Task: estimate the r2SCAN result for an O atom (bonded to 1 In and 2 Ga; 2.78 Å from the defect) at an O vacancy holding one H (charge -1; as H on metal; the missing O was bonded to 1 In, 2 Ga and 1 Zn; nearest metals In at 1.6 Å, Ga at 2.0 Å, Ga at 2.1 Å, Zn at 2.7 Å and Ga at 3.5 Å) in amorphous In-Ga-Zn oxide (In:Ga:Zn = 2:3:1) (remark: such values missed their lab check; a learned potential made the glass; it may ionize in a larger cell; metals trap two of the electrons, and in HSE06 such forms are almost never as stable as charge +1).
Answer: ¹⁷O quadrupolar coupling constant C_Q 4.41 MHz and quadrupole asymmetry parameter η 0.56

Task: estimate the r2SCAN result for an O atom (bonded to 2 In and 2 Ga at 1.92 to 2.30 Å) in a-InGaZnO (In:Ga:Zn = 3:2:1) (defect-free, melt-quenched sample 8) (remark: such values missed their lab check; a learned potential made the glass).
Answer: ¹⁷O quadrupolar coupling constant C_Q 3.31 MHz and quadrupole asymmetry parameter η 0.74

Task: estimate the r2SCAN result for an O atom (bonded to 3 In; to 4 In without the defect; 3.35 Å from the defect) at interstitial H (charge -1; as a hydroxyl; nearest metals In at 2.6 Å, In at 2.6 Å, In at 3.0 Å, In at 3.0 Å and Ga at 3.2 Å) in a-In-Ga-O (cation ratio In:Ga = 3:1) (remark: such values missed their lab check; a learned potential made the glass; it may ionize in a larger cell; metals trap two of the electrons, and in HSE06 such forms are almost never as stable as charge +1; includes a lasting rearrangement of the glass).
Answer: ¹⁷O quadrupolar coupling constant C_Q 5.20 MHz and quadrupole asymmetry parameter η 0.08

Q: What does LAK on r2SCAN geometries give for an O atom (bonded to 3 Ga; 3.83 Å from the defect) at interstitial H (charge -1; as H on metal; nearest metals Zn at 1.6 Å, Zn at 1.7 Å, Zn at 2.8 Å, Ga at 3.0 Å and Zn at 3.1 Å) in a-Ga-Zn-O (cation ratio Ga:Zn = 2:1) (remark: such values missed their lab check; a learned potential made the glass; usually not the lowest form at this charge)?
A: The ¹⁷O quadrupolar coupling constant C_Q is 5.27 MHz.

Q: What does LAK on r2SCAN geometries give for an O atom (bonded to 1 In, 1 Ga and 2 Zn; 3.32 Å from the defect) at an O vacancy holding one H (charge -1; as H on metal; the missing O was bonded to 2 In and 2 Zn; nearest metals In at 2.0 Å, Zn at 2.0 Å, In at 2.1 Å, Zn at 2.3 Å and Ga at 3.4 Å) in a-InGaZnO (In:Ga:Zn = 2:1:2) (remark: such values missed their lab check; a learned potential made the glass; it may ionize in a larger cell; metals trap two of the electrons, and in HSE06 such forms are almost never as stable as charge +1)?
A: The ¹⁷O quadrupolar coupling constant C_Q is 2.33 MHz.

Task: estimate the LAK on r2SCAN geometries result for an O atom (bonded to 2 In and 2 Ga; 3.85 Å from the defect) at an O vacancy holding two H (charge 0; as two H on metals; the missing O was bonded to 1 In and 2 Ga; nearest metals Ga at 2.0 Å, In at 2.0 Å, Ga at 2.4 Å, Ga at 3.0 Å and Ga at 3.2 Å) in a-In-Ga-O (cation ratio In:Ga = 1:5) (remark: such values missed their lab check; a learned potential made the glass).
Answer: ¹⁷O quadrupolar coupling constant C_Q -2.10 MHz

Task: estimate the LAK on r2SCAN geometries result for an O atom (bonded to 1 Ga and 2 Zn; 3.70 Å from the defect) at interstitial H (charge +1; as a hydroxyl; nearest metals Zn at 2.2 Å, Zn at 2.4 Å, Ga at 2.4 Å, In at 2.7 Å and Zn at 2.8 Å) in amorphous In-Ga-Zn oxide (In:Ga:Zn = 1:3:6) (remark: such values missed their lab check; a learned potential made the glass).
Answer: ¹⁷O quadrupolar coupling constant C_Q 3.67 MHz

Task: estimate the r2SCAN result for an O atom (bonded to 1 In, 1 Ga and 1 Zn at 1.80 to 2.07 Å) in a-InGaZnO (In:Ga:Zn = 1:2:1) (defect-free, melt-quenched sample 5) (remark: such values missed their lab check; a learned potential made the glass).
Answer: ¹⁷O quadrupolar coupling constant C_Q -5.11 MHz and quadrupole asymmetry parameter η 0.69

Task: estimate the r2SCAN result for an O atom (neighbours Ga at 1.85 Å (which has 4 O), Ga at 1.90 Å (5 O), In at 2.12 Å (6 O); 3.77 Å from the defect) at an O vacancy (charge +2; the missing O was bonded to 2 Ga and 1 Zn; nearest metals Zn at 2.0 Å, Ga at 2.4 Å, Ga at 3.0 Å, Zn at 3.5 Å and In at 3.6 Å) in a-InGaZnO (In:Ga:Zn = 1:4:1) (remark: such values missed their lab check; a learned potential made the glass).
Answer: ¹⁷O quadrupolar coupling constant C_Q 4.99 MHz and quadrupole asymmetry parameter η 0.37

Task: estimate the r2SCAN result for an O atom (bonded to 4 Zn; 3.06 Å from the defect) at an O vacancy holding one H (charge +1; as H on metal; the missing O was bonded to 1 In and 3 Zn; nearest metals In at 2.0 Å, Zn at 2.1 Å, Zn at 2.3 Å, Zn at 3.1 Å and Zn at 3.2 Å) in a-In-Zn-O (cation ratio In:Zn = 1:5) (remark: such values missed their lab check; a learned potential made the glass).
Answer: ¹⁷O quadrupolar coupling constant C_Q 1.75 MHz and quadrupole asymmetry parameter η 0.84

Task: estimate the HSE06 on r2SCAN geometries result for an O atom (neighbours Zn at 1.95 Å (which has 4 O), Zn at 1.95 Å (4 O), In at 2.14 Å (6 O), In at 2.29 Å (4 O); 3.68 Å from the defect) at an O vacancy holding one H (charge -1; as H on metal; the missing O was bonded to 2 In and 1 Zn; nearest metals In at 1.5 Å, In at 1.8 Å, Zn at 2.1 Å, Ga at 3.3 Å and Zn at 3.5 Å) in underdense amorphous InGaZnO4 of density 5.24 g/cm³ (remark: such values missed their lab check; a learned potential made the glass; it may ionize in a larger cell; metals trap two of the electrons, and in HSE06 such forms are almost never as stable as charge +1).
Answer: ¹⁷O quadrupolar coupling constant C_Q -1.90 MHz and quadrupole asymmetry parameter η 0.60

Task: estimate the HSE06 on r2SCAN geometries result for an O atom (bonded to 3 Ga; 3.86 Å from the defect) (the lower in coupling of 2 such) at an O vacancy (charge 0; the missing O was bonded to 3 Ga; nearest metals Ga at 1.5 Å, Ga at 1.7 Å, Ga at 2.9 Å, Ga at 3.0 Å and Zn at 3.5 Å) in a-Ga-Zn-O (cation ratio Ga:Zn = 5:1) (remark: such values missed their lab check; a learned potential made the glass).
Answer: ¹⁷O quadrupolar coupling constant C_Q 4.90 MHz